We ran r2SCAN+rVV10 on a free-standing (101) film of 8 cation layers cut from polar orthorhombic (Pca21) HfO2 (polar axis c, with 3 × (O replaced by NH) on each face per 36 Å² cell) (remark: not checked against measurements; it may have no barrier to the lower form; only metastable) and found that its interlayer relaxation between cation layers 7 and 8 relative to the bulk (numbered from the positive polar surface) is -11.7 %.